First-principles data

Within SCAN, Ni₂CuIn₂ (P3̄m1) (remark: doubtful: it includes the strain energy of another functional's geometry) is found to have an energy of formation of -0.1 eV/atom. Within PET-OMat-S (machine-learned potential), IrMn3Ag2 (Pm) (remark: doubtful) is found to have an energy of formation of 0.2 eV/atom. In4B3N2As5 (R3m) was studied in GGA-PBEsol, where its energy of formation equals 0.2 eV/atom. KSbSe₂ (P4/mbm) was studied in r²SCAN, where its energy of formation equals -0.5 eV/atom. Sr2ZnO3 (P-3m1) was studied in AM05 (remark: doubtful: it includes the strain energy of another functional's geometry), where its energy of formation equals -2.1 eV/atom. Cd2Sn2HgTe5 (P-1) (P-1 order with 44% unlike pairs) was studied in r²SCAN, where its energy of formation equals -0.3 eV/atom. LuAgSe₂ (P4̄2₁m) was studied in DFT-LDA (remark: doubtful: it includes the strain energy of another functional's geometry), where its energy of formation equals -1.1 eV/atom. NaMgBiI₆ (P312) was studied in HSE, where its energy of formation equals -1.0 eV/atom.